orthorhombic In2SnTeO8 in Cmmm, orthorhombic, (100) surface plane, 10.0 Å slab | PBEsol | WF: 7.20 eV
La6SbTe3S2 in C2/m, (010) surface, 6.5 Å film | r2SCAN | WF: 2.31 eV
orthorhombic Y6Rh5Cu in Cmmm, orthorhombic, (010) surface plane, 14.3 Å slab | LDA | WF: 3.10 eV
tetragonal VMo in P4/nmm, tetragonal, (001) surface plane, 12.2 Å slab | r2SCAN+D3(BJ)+SOC | WF: 3.98 eV
orthorhombic RuAl2 in Fddd, orthorhombic, (010) surface plane, 10.0 Å slab | HSE06 | WF: 4.79 eV
tetragonal Sc2HfGa in P4/mmm, tetragonal, (110) surface plane, 4.5 Å slab | HSE06 | WF: 3.65 eV
CaPtGe in Imm2, (100) surface, 6.5 Å film | r2SCAN | WF: 3.66 eV
hexagonal NaGeSb in P6_3mc, hexagonal, (10-10) surface plane, 13.9 Å slab | r2SCAN | WF: 3.83 eV